DFT results

A (11-20)-oriented surface of RaCd2As2 (P-3m1, #164) (9.1 Å thick) was studied in HSE, where its theoretical band gap equals 0.9 eV.
La4BiAsPTe (P2/m, #10) was studied in HSE12s, where its theoretical band gap equals 0.0 eV.
Zr5Ru (C2/m, #12) was studied in HSE, where its theoretical band gap equals 0.0 eV.
Within GGA-PBEsol, PdFeOTe (P4/nmm) is found to have a theoretical band gap of 0.0 eV.
Within HSE, NbCoGe (Pnma, #62) is found to have a theoretical band gap of 0.0 eV.
Within HSE, a (110)-oriented surface of LaAgCu (C2/m, #12) (7.7 Å thick) is found to have a theoretical band gap of 0.0 eV.
Within HSE12s, the (10-11) surface of PbMn2Cl6 (P-31m) (12.4 Å film) is found to have a theoretical band gap of 4.4 eV.
Within HSE, Nb6Zr2VCr3 (Cmmm, #65) is found to have a theoretical band gap of 0.0 eV.